Calculated properties

Task: estimate the rev-vdW-DF2//r²SCAN+rVV10 result for the reaction O-H* + GaCl3 → O-GaCl2* + HCl at a full inhibitor layer of (dimethylamino)trimethylsilane (bound by SiMe3(NMe2) + H* → SiC3H9* + C2H7N; 2.5 per nm²) on OH-terminated amorphous HfO2 (6.7 OH nm⁻²) (1.19 nm² surface unit cell) (remark: not checked against measurements; from a constrained structure, not a true saddle; one patch of a glass that a learned potential made; the top may be a constrained point on the way into the layer).
Answer: saddle-point energy relative to the isolated reactants -0.17 eV and ΔE_TS, inhibited minus uninhibited surface, each at its best site 0.74 eV

Q: What does rev-vdW-DF2//r²SCAN+rVV10 give for the reaction Si(OH)(OtBu)3 → Si(OtBu)3* + OH* (Si(OH)(OtBu)3 = tris(tert-butoxy)(hydroxy)silane) at a full inhibitor layer of butanethiol (bound by BuSH → C4H9S* + ½ H2; 6.1 per nm²), less one molecule per cell, on clean (110) surface of tungsten (1.48 nm² surface unit cell) (remark: not checked against measurements; a surface atom is drawn up, over an unknown barrier; from a constrained structure, not a true saddle; its electronic state is in doubt; the reference layer relaxed to a lower form)?
A: The saddle-point energy relative to the isolated reactants is 6.92 eV, the E_TS − E_IS, with the adsorbed state as initial state (IS) is 7.57 eV and the ΔE_TS, inhibited minus uninhibited surface, each at its best site is 8.43 eV.

Task: estimate the optB88-vdW//r²SCAN+rVV10 result for the reaction [C4H9S]* + Ru(PhEt)(Et-chd) → [C4H9S]Ru(PhEt)* + Et-chd (Ru(PhEt)(Et-chd) = (1-ethyl-1,4-cyclohexadiene)(ethylbenzene)ruthenium) at a full inhibitor layer of butanethiol (bound by BuSH → C4H9S* + ½ H2; 6.1 per nm²) on clean (111) surface of copper (1.48 nm² surface unit cell) (remark: not checked against measurements; from a constrained structure, not a true saddle; its electronic state is in doubt).
Answer: saddle-point energy relative to the isolated reactants 7.01 eV and E_TS − E_IS, with the adsorbed state as initial state (IS) 7.86 eV